formula	symmetry	system	theory	calculated band gap [eV]
GeHgRb₂Se₄(100) surface	I-4	15.5 Å thin film	HSE06	2.19
V3Mo3Sb2	R32	-	LDA	0.00
ordered ZrPtTeS₀.₅Se₂.₅	Pm	-	MS0	0.00
NSi	Pnnm	-	HSE06	2.66
CoGaMn(100) surface	I4mm	7.4 Å thin film	HSE12	0.00
ordered Ba₂Si₀.₅Ge₀.₅Te₄	Pm	-	M06	2.08
CuTa₅(110) surface	C2/m	9.6 Å thin film	r2SCAN+SOC	0.00
Ge₂Pd₇Sc	-	slab cut parallel to the (100) plane, film thickness ~8 Å, plane indexed on the ordered lattice	HSE06	0.00
S₂Sb₅Se₅	C2/m	-	BEEF-vdW	0.00
Ga₂SeTe₄	C2/m	-	HSE06+D3(BJ)	0.62
CrMo₄Nb	P4/mmm	-	HSE06	0.00
Cu2InSn	Pmmn	(100) surface, 8.2 Å film	HSE06	0.00